| Compound | Space group | Method | Remark | Top optical phonon [cm-1] |
|---|---|---|---|---|
| triclinic C<sub>12</sub>H<sub>10</sub>I<sub>2</sub>ZnN<sub>2</sub>O<sub>4</sub> | P-1, triclinic | rVV10 | doubtful: the cell isn't fully relaxed; without LO-TO splitting | 3128 |